Ba3NpO6 (space group C2/m) by r2SCAN+U -> n(O 2p) per atom summed over filled states 4.9, occupied O 2p band center relative to the valence band maximum -1.67 eV